Compound & Symmetry & Case & Method & Remark & Result \\
\hline
Hf1 N3 Nb1 Ta1 & P3m1 & - & DFT-r2SCAN & - & density of electronic states g(E) within roughly 0.4 eV on either side of the Fermi level 0.269 states/eV per atom \\
Ag1 Au9 Mg2 & P4/mmm & Cd substitutional on Mg, 1 of 4 replaced & rev-vdW-DF2 & - & density of electronic states g(E) within roughly 0.4 eV on either side of the Fermi level 0.293 states/eV per atom \\
Bi2 Ir1 Zr6 & P$\bar{6}$2m & - & DFT-r2SCAN & - & density of electronic states g(E) within roughly 0.4 eV on either side of the Fermi level 0.744 states/eV per atom \\
Al1 In2 Sb3 & Pmmn & - & DFT-HSE06 & - & density of electronic states g(E) within roughly 0.4 eV on either side of the Fermi level 0.266 states/eV per atom \\
B2 RhAl & Pm-3m & Ti substituting for Al, 1 in 16 & SOGGA & - & density of electronic states g(E) within roughly 0.4 eV on either side of the Fermi level 0.393 states/eV per atom \\
Cu9 In2 Sc1 & C2/m & - & HSE12s & - & density of electronic states g(E) within roughly 0.4 eV on either side of the Fermi level 0.398 states/eV per atom \\
Ti2NAs & P63/mmc & Pb substituting for Ti, 1 in 16 & r2SCAN+rVV10+SOC & - & density of electronic states g(E) within roughly 0.4 eV on either side of the Fermi level 0.420 states/eV per atom \\
Hf4 S1 Se1 & P$\bar{6}$m2 & neutral Se antisite on the S site, 24-atom supercell & MVS & - & density of electronic states g(E) within roughly 0.4 eV on either side of the Fermi level 0.402 states/eV per atom \\
Ag1 In1 Zr2 & P4/mmm & neutral Zr vacancy, 32-atom supercell & DFT-HSE06 & - & density of electronic states g(E) within roughly 0.4 eV on either side of the Fermi level 0.636 states/eV per atom \\
MgRh3In2 & P4/mmm & Tl substituting for In, 1 in 8 & OFR2 & - & density of electronic states g(E) within roughly 0.4 eV on either side of the Fermi level 0.299 states/eV per atom \\
NiAs-type NbS & P63/mmc & Cl substituting for S, 1 in 18 & rev-vdW-DF2 & - & density of electronic states g(E) within roughly 0.4 eV on either side of the Fermi level 0.641 states/eV per atom \\
1T-vanadium diselenide & - & Sc substitutional on vanadium, 1 of 9 replaced & DFT-r2SCAN & - & density of electronic states g(E) within roughly 0.4 eV on either side of the Fermi level 0.489 states/eV per atom; spin polarization ratio near the Fermi energy 67.42 %; M$_{tot}$ per cell 8.188 μB; max. atomic spin moment m$_s$ 1.364 μB \\
Ag1 La4 Mg3 & P4/mmm & Hg substitutional on Ag, 1 of 4 replaced & DFT-PBEsol & - & density of electronic states g(E) within roughly 0.4 eV on either side of the Fermi level 1.030 states/eV per atom \\
Ca1 Zn1 & P6$_3$/mmc & - & DFT-PBEsol & - & density of electronic states g(E) within roughly 0.4 eV on either side of the Fermi level 0.754 states/eV per atom \\
NbW3S6Se2 & Imm2 & - & TPSS & doubtful & density of electronic states g(E) within roughly 0.4 eV on either side of the Fermi level 0.273 states/eV per atom \\
ε-tricobalt nitride & - & O substitutional on N, 1 of 6 replaced & DFT-PBEsol & - & density of electronic states g(E) within roughly 0.4 eV on either side of the Fermi level 1.229 states/eV per atom; spin polarization ratio near the Fermi energy -47.36 %; M$_{tot}$ per cell 16.43 μB; max. atomic spin moment m$_s$ 1.048 μB \\